LDA run on IrCo2Al3 (P4/mmm), In substituting for Ir, 1 in 4 finished: density of states within about 0.4 eV of the Fermi level = 0.545 states/eV per atom, largest spin moment on one atom = 0.000 μB
HSE06 run on monoclinic TaNb₂C₃ (C2/m), neutral niobium monovacancy (site 3 of 3), simulation box of 36 atoms finished: density of states within about 0.4 eV of the Fermi level = 0.233 states/eV per atom
HSE12 run on rhombohedral In₃Te₄ (R3̄m), tin substitutional on indium (site 1 of 2), 1 of 12 replaced (remark: doubtful) finished: density of states within about 0.4 eV of the Fermi level = 0.170 states/eV per atom
r2SCAN run on cubic Rh₇Ni (Fm3̄m), neutral nickel monovacancy, simulation box of 32 atoms finished: density of states within about 0.4 eV of the Fermi level = 1.205 states/eV per atom, spin polarisation near the Fermi level = -10.64 %, net spin moment of the cell = 11.51 μB, largest spin moment on one atom = 1.191 μB
HSE03 run on tetragonal La₄AsTe₇ (P4̄m2) (remark: doubtful) finished: density of states within about 0.4 eV of the Fermi level = 0.181 states/eV per atom
vdW-DF3-opt2 run on monoclinic TiMo₂Al₈ (Cm), tungsten substitutional on molybdenum (next to 12 Al), 1 of 10 replaced finished: density of states within about 0.4 eV of the Fermi level = 0.452 states/eV per atom
HSE06 run on orthorhombic Ti₆CrMn₂Ir₃ (Cmmm) finished: density of states within about 0.4 eV of the Fermi level = 0.323 states/eV per atom
r2SCAN run on orthorhombic Ti₇VMo₄Co₄ (Amm2), middle pair finished: density of states within about 0.4 eV of the Fermi level = 0.768 states/eV per atom, interaction energy of the pair (negative for attraction) = 0.046 eV
HSE06 run on Ti3VC2 (P63/mmc) (remark: doubtful: the cell's symmetry or starting geometry may have kept it from a lower structure) finished: density of states within about 0.4 eV of the Fermi level = 0.491 states/eV per atom
LDA run on TiMo3S4Se4 (P3m1), Cl substituting for S (site 1 of 4), 1 in 16 finished: density of states within about 0.4 eV of the Fermi level = 0.287 states/eV per atom
r2SCAN run on trigonal Hf₂Ti₃N₄ (P3̄m1) finished: density of states within about 0.4 eV of the Fermi level = 0.440 states/eV per atom
PBEsol run on Pt5Al3 (Pbam), Co substituting for Pt (next to 5 Al and 7 Pt), 1 in 20 finished: density of states within about 0.4 eV of the Fermi level = 0.297 states/eV per atom